Calculated properties

Ba2Sr4Te5S [P-1] by PBEsol → static permittivity 13.6
AlInPSb [P3m1], Sb-site Bi (next to 1 Al and 3 In), 1 out of 18 by optB88-vdW (remark: doubtful: it includes the strain energy of another functional's geometry) → substitution energy 0.51 eV
barium oxide [P6_3/mmc], (10-10) face, film thickness 15.6 Å by HSEsol → computed smallest direct gap 2.825 eV; vs lab value: bulk BaO (NaCl type, Fm-3m): smallest direct gap 3.98 eV (single crystal, 2 K, direct gap at X point)
niobium vanadium carbide (Nb2VC2), (001)-oriented film, approximately 11 Å thick, indexed in the ordered unit cell, with W on the outermost V sites by r²SCAN → density of states within about 0.2 eV of the Fermi level 0.600 states/eV per atom
thorium thallium gold telluride (ThTl2Au2Te4) [C2/m], Tl-site Cd, 1 out of 8 by HSE06 (remark: doubtful) → computed widest gap near the Fermi level 0.305 eV, computed gap between filled and empty levels 0.000 eV
indium monosulfide [Pnnm], S-site I, 1 out of 16 by r²SCAN → lattice constant a 4.586 Å, lattice constant b 10.93 Å, lattice constant c 4.001 Å, mean distance from the doped site to its 3 nearest neighbours 3.052 Å, change in volume per atom 0.986 %
intermetallic Ag3Zn3In [P6_3/m], (0001) face, film thickness 11.6 Å by r²SCAN → surface energy 0.74 J/m2
Al5Ga3N4P4 [P1] by PET-MAD-S 1.6 (machine-learned potential) → energy of formation -0.70 eV/atom
calcium ruthenium carbide (CaRu2C2) [I4/mmm], neutral Ca vacancy defect, 25-atom supercell, elemental reference states by r2SCAN+D3(BJ) → defect formation energy 3.08 eV
AsCuIn2S2 [I-4m2], (100) face, film thickness 8.1 Å by HSE06 → ionization energy 5.19 eV
Bi2GeRh3 [Cmc2_1], (100) face, film thickness 11.6 Å by MS-PBEl (remark: doubtful: it includes the strain energy of another functional's geometry) → surface energy 0.78 J/m2
Ti2W3N5 [P-6m2] by AM05 → density of states within about 0.4 eV of the Fermi level 0.318 states/eV per atom
Au8In [C2/m], (100) surface, 17.2 Å film by HSE06 (remark: doubtful) → work function 4.82 eV
barium yttrium molybdenum oxide (Ba3Y2MoO9) [P-3m1], neutral Ba vacancy defect (site 1 of 2), 30-site supercell by vdW-DF-cx → net spin moment of the cell 2 μB, largest spin moment on one atom 0.339 μB
tin germanide (Sn5Ge7) [P-4m2], Ge-site Sb (site 4 of 4), 1 out of 14 by TM → density of states within about 0.4 eV of the Fermi level 0.236 states/eV per atom
intermetallic RhNi4Cu4 [I4/mmm], (001) face, film thickness 7.0 Å by PBEsol (remark: doubtful) → net moment 0.13 μB/atom
Rb2Na3Br5 [C2/m], (010) surface, 6.7 Å film by HSE06 → ionization energy 6.19 eV
strontium magnesium zinc oxide (SrMg2Zn2O5) [C2/m] by rigid-ion Morse (force field) (remark: doubtful: the cell and its end members may not have kept one structure) → energy of mixing from SrMg4O5 and SrZn4O5 in the C2/m structure -9.338 meV/atom
BN [F-43m], Pb substituting for B, 1 in 27 by optPBE-vdW → net spin moment of the cell 0.970 μB, largest spin moment on one atom 0.164 μB
intermetallic SrCa2Mg9 [R-3m], Ca-site Sc, 1 out of 8 by PET-OMat-S (machine-learned potential) → substitution energy 0.61 eV
Cs2CdS2 [Ibam], Br substituting for S, 1 in 12 by r²SCAN → net spin moment of the cell 1 μB, largest spin moment on one atom 0.189 μB
intermetallic Li2BaSrBi2 [P-3m1], (11-20) face, film thickness 7.4 Å by r²SCAN → computed smallest direct gap 0.784 eV
ecandrewsite (zinc metatitanate), Zn-site Co, 1 out of 8 by SCAN → computed widest gap near the Fermi level 2.030 eV, computed gap between filled and empty levels 2.030 eV; vs lab value: undoped ZnTiO3 (R-3): band gap 3.06 eV
cesium strontium cadmium chloride (Cs2SrCdCl6) [Fm-3m] by LDA → computed widest gap near the Fermi level 3.850 eV, computed gap between filled and empty levels 3.850 eV
titanium aluminum nitride (TiAlN) [I-4m2], (100) face, film thickness 6.2 Å by r²SCAN → surface energy 1.13 J/m2
Y8Ge5Sn [I-4] by r2SCAN+D3(BJ) → energy of formation -1.03 eV/atom
LiVSe2 [R3m], (11-20) surface, 13.4 Å film by LDA (remark: doubtful: it includes the strain energy of another functional's geometry) → surface energy 1.08 J/m2
InSiTe3 [P-31m], Te-site Mn, 1 out of 18 by TASK → net spin moment of the cell 3.017 μB, largest spin moment on one atom 4.104 μB
neptunium dodecaboride [Fm-3m], (001) face, film thickness 7.4 Å by LDA (remark: doubtful: it includes the strain energy of another functional's geometry) → surface energy 4.20 J/m2
calcium nickel zinc phosphide (Ca2Ni4ZnP3) [P-4m2], neutral Ca vacancy defect, 30-atom supercell, elemental reference states by PET-OMAD-S (machine-learned potential) → defect formation energy 3.30 eV
AsCl2Hg2 [C2/m], neutral Cl vacancy defect (site 2 of 3), 40-site supercell by HSE06 (remark: doubtful: a label or description may not fit the structure that was computed) → computed widest gap near the Fermi level 2.020 eV
Ga3InN2Sb2 [Cm], (010) face, film thickness 3.8 Å by rev-vdW-DF2 → electron affinity 3.35 eV